We ran r2SCAN+D3(BJ) on C5H4N2Se2 (space group P2_1/m) and found that its minimum distance from Se to its nearest neighbors is 1.853 Å and its longest center-to-vertex distance in the Se coordination polyhedron is 1.886 Å.
When TiSn2S2Te2Se2 (space group C2/m) is calculated with r2SCAN+D3(BJ), the minimum distance from Se to its nearest neighbors is 2.590 Å and the longest center-to-vertex distance in the Se coordination polyhedron is 2.709 Å.
We ran r2SCAN+D3(BJ) on VMo3S7Se (space group Cm) and found that its minimum distance from Se to its nearest neighbors is 2.515 Å and its longest center-to-vertex distance in the Se coordination polyhedron is 2.521 Å.
When PbGe3SSe3 (space group Cm) is calculated with HSE, the minimum distance from Se to its nearest neighbors is 2.560 Å and the longest center-to-vertex distance in the Se coordination polyhedron is 3.430 Å.
When Cd4Se3Te (space group Cm) is calculated with r²SCAN, the minimum distance from Se to its nearest neighbors is 2.657 Å and the longest center-to-vertex distance in the Se coordination polyhedron is 2.693 Å.
When AuAsSe (space group P2_1/m) (at 1.5 GPa) is calculated with r²SCAN (remark: doubtful), the minimum distance from Se to its nearest neighbors is 2.621 Å and the longest center-to-vertex distance in the Se coordination polyhedron is 3.108 Å.
When Pb2Sn6Se7S (space group Cm) is calculated with r2SCAN+rVV10, the minimum distance from Se to its nearest neighbors is 2.679 Å and the longest center-to-vertex distance in the Se coordination polyhedron is 3.199 Å.
We ran r2SCAN+rVV10 on molybdenum(IV) selenide (space group C2/m) and found that its minimum distance from Se to its nearest neighbors is 2.501 Å and its longest center-to-vertex distance in the Se coordination polyhedron is 2.638 Å.
We ran r2SCAN+rVV10 on Mg2Ge2Se3Te3 (space group Cm) and found that its minimum distance from Se to its nearest neighbors is 2.553 Å and its longest center-to-vertex distance in the Se coordination polyhedron is 3.410 Å.
When Cu2MnSiS3Se (space group Cm) is calculated with HSE, the minimum distance from Se to its nearest neighbors is 2.271 Å and the longest center-to-vertex distance in the Se coordination polyhedron is 2.563 Å.
We ran r²SCAN on Cd3Zn2Se3Te2 (space group Cm) and found that its minimum distance from Se to its nearest neighbors is 2.460 Å and its longest center-to-vertex distance in the Se coordination polyhedron is 2.684 Å.
When Nb2Se3 (space group P2_1/m) is calculated with r²SCAN, the minimum distance from Se to its nearest neighbors is 2.515 Å and the longest center-to-vertex distance in the Se coordination polyhedron is 3.034 Å.
We ran r2SCAN+rVV10 on NiSbSe4 (space group C2/m) and found that its minimum distance from Se to its nearest neighbors is 2.414 Å and its longest center-to-vertex distance in the Se coordination polyhedron is 2.449 Å.
We ran r2SCAN+D3(BJ) on C4H9NO4Se (space group Pc) and found that its minimum distance from Se to its nearest neighbors is 1.940 Å and its longest center-to-vertex distance in the Se coordination polyhedron is 1.945 Å.
When Ga4S4SeTe (space group C2/m) is calculated with GGA-PBEsol, the minimum distance from Se to its nearest neighbors is 2.766 Å and the longest center-to-vertex distance in the Se coordination polyhedron is 3.024 Å.
We ran r2SCAN+D3(BJ) on HfSnS3Se (space group Cm) and found that its minimum distance from Se to its nearest neighbors is 2.667 Å and its longest center-to-vertex distance in the Se coordination polyhedron is 2.686 Å.